{"formula": "hexagonal Li₃Ag₃Sn", "sg": "P6₃/m, No. 176", "case": "(0001)-oriented surface", "xc": "r2SCAN+rVV10", "work function [eV]": 3.92}
{"formula": "eta6-Cu5Sn4", "sg": "C2", "case": "(10-1) surface", "xc": "DFT-r2SCAN", "work function [eV]": 4.39}
{"formula": "PdAl2", "sg": "Fm-3m", "case": "(211) surface", "xc": "DFT-r2SCAN", "work function [eV]": 4.19}
{"formula": "Zr5Al2C3", "sg": "R-3m", "case": "(01-12) surface", "xc": "DFT-r2SCAN", "work function [eV]": 3.36}
{"formula": "Li2AgSn2", "sg": "I41/amd", "case": "(116) surface", "xc": "r2SCAN+rVV10", "work function [eV]": 4.14}
{"formula": "orthorhombic V₁₁Ge₈", "sg": "Pnma, No. 62", "case": "(001)-oriented surface", "xc": "DFT-r2SCAN", "work function [eV]": 4.09}
{"formula": "trigonal GeSiTe₃", "sg": "P3̄1m, No. 162", "case": "(101̄2)-oriented surface", "xc": "r2SCAN+D4", "work function [eV]": 4.83}
{"formula": "tetragonal Fe₄Ni₅", "sg": "I4/mmm, No. 139", "case": "(001)-oriented surface", "xc": "DFT-r2SCAN", "work function [eV]": 4.44}
{"formula": "ZrMoO4", "sg": "P2/c", "case": "(11-1) surface", "xc": "r2SCAN+rVV10", "work function [eV]": 4.19}
{"formula": "tetragonal Zr₄PtGa", "sg": "I422, No. 97", "case": "(112)-oriented surface", "xc": "DFT-r2SCAN", "work function [eV]": 3.71}
{"formula": "orthorhombic La₃Rh₄P₄", "sg": "Immm, No. 71", "case": "(105)-oriented surface", "xc": "DFT-r2SCAN", "work function [eV]": 3.61}
{"formula": "HfCuSi", "sg": "Pnma", "case": "(210) surface", "xc": "DFT-r2SCAN", "work function [eV]": 4.33}
{"formula": "orthorhombic Al₅Ge", "sg": "Cmmm, No. 65", "case": "(021)-oriented surface", "xc": "DFT-r2SCAN", "work function [eV]": 4.21}
{"formula": "cubic TaZn₃", "sg": "Pm3̄m, No. 221", "case": "(311)-oriented surface", "xc": "DFT-PBEsol", "work function [eV]": 4.17}
{"formula": "LiTeBr4", "sg": "Cccm", "case": "(131) surface", "xc": "r2SCAN+rVV10", "work function [eV]": 5.91}
{"formula": "Mg2Ir3Si", "sg": "R-3m", "case": "(01-15) surface", "xc": "DFT-r2SCAN", "work function [eV]": 4.34}
{"formula": "YGa3", "sg": "P63/mmc", "case": "(10-10) surface", "xc": "r2SCAN+rVV10", "work function [eV]": 3.31}
{"formula": "hexagonal BaAuGa", "sg": "P6₃/mmc, No. 194", "case": "(112̄4)-oriented surface", "xc": "DFT (LDA)", "work function [eV]": 3.00}
{"formula": "hexagonal pentacopper silicide", "sg": "P6̄2m, No. 189", "case": "(101̄0)-oriented surface", "xc": "DFT-r2SCAN", "work function [eV]": 4.71}
{"formula": "ScNb2Al4", "sg": "I4/mmm", "case": "(103) surface", "xc": "DFT-r2SCAN", "work function [eV]": 3.79}
{"formula": "monoclinic Ta₂Nb₃C₄", "sg": "C2/m, No. 12", "case": "(001)-oriented surface", "xc": "DFT-r2SCAN", "work function [eV]": 3.63}
{"formula": "orthorhombic La₂Rh₃Sn₅", "sg": "Ibam, No. 72", "case": "(101)-oriented surface", "xc": "r2SCAN+rVV10", "work function [eV]": 4.07}
{"formula": "orthorhombic HoRh₄Si₂", "sg": "Pnma, No. 62", "case": "(010)-oriented surface", "xc": "DFT-r2SCAN", "work function [eV]": 4.12}
{"formula": "Sc4BiS2", "sg": "Cmcm", "case": "(130) surface", "xc": "DFT-r2SCAN", "work function [eV]": 3.34}
{"formula": "YRu2RhB2", "sg": "Cmmm", "case": "(041) surface", "xc": "DFT-r2SCAN", "work function [eV]": 3.87}
{"formula": "Cs(NO3)2", "sg": "C2/c", "case": "(11-1) surface", "xc": "DFT-r2SCAN", "work function [eV]": 7.39}
{"formula": "orthorhombic Sc₄Sb₃Se", "sg": "Cmmm, No. 65", "case": "(201)-oriented surface", "xc": "r2SCAN+rVV10", "work function [eV]": 3.87}
{"formula": "orthorhombic Nb₄V₂Si₅", "sg": "Ibam, No. 72", "case": "(001)-oriented surface", "xc": "DFT-r2SCAN", "work function [eV]": 3.85}
{"formula": "NbPd2Te3", "sg": "P21/m", "case": "(10-1) surface", "xc": "r2SCAN+rVV10", "work function [eV]": 4.92}
{"formula": "orthorhombic VCr₂C₂", "sg": "Cmcm, No. 63", "case": "(130)-oriented surface", "xc": "r2SCAN+rVV10", "work function [eV]": 4.46}
{"formula": "orthorhombic YPtGe", "sg": "Pnma, No. 62", "case": "(101)-oriented surface", "xc": "DFT-r2SCAN", "work function [eV]": 3.15}
{"formula": "monoclinic KPb₄Se₅", "sg": "C2/m, No. 12", "case": "(101)-oriented surface", "xc": "r2SCAN+rVV10", "work function [eV]": 4.76}